We ran r²SCAN on the B–As complex (B_Ge–As_Ge) in germanium (at the measured lattice, charge 0, C3v symmetry, local vibrational mode: the 2nd highest of 2) and found that its share of the mode's kinetic energy (on the defect's B) is 0.93, its share of the mode's kinetic energy (on an As 2.19 Å from the defect's B) is 0.03 and its angle of the motion from a ⟨111⟩ direction (for the defect's B) is 0 degrees.
When a free-standing (101) film of 8 cation layers cut from polar orthorhombic (Pca21) ZrO2 (polar axis c, with 1 × (O added as a peroxide) on each face per 37 Å² cell) is calculated with r²SCAN+rVV10 (remark: not checked against measurements; the bare film is only metastable; it may have no barrier to the lower form; only metastable), the change in ionisation energy from the bare film (from the bulk band edge, mean of both faces) is 0.48 eV.
We ran PBEsol ΔSCF on r²SCAN+rVV10 geometries on a Zr atom (bonded to 3 N and 5 C) of intact adsorbed ZrCp(NMe2)3 on amorphous Al2O3 with 7.2 OH per nm² (coverage 0.45 per nm²) (remark: its lab check passed, but had no case like this; one small patch, and a learned potential made the glass; the surface is metastable, as it has a lower form; its calibration, in a metal, may not carry over; at best metastable, as a reacted form is lower; a bond of the surface opens; less sure for a transition metal in a compound) and found that its core-level Zr 3d5/2 binding energy (from the vacuum level of the adsorbate-free surface, calibrated to one measured line) is 186.07 eV.
When the SnSSe-on-GaSe heterobilayer in the AbbA BcA stacking, SnSSe planes Se-Sn-S bottom to top (sites lettered from the bottom, anions in capitals, strained to a common lattice) is calculated with optB86b-vdW (remark: not checked against measurements), the valence band maximum relative to the vacuum above is -6.268 eV and the conduction band minimum relative to the vacuum above is -5.604 eV.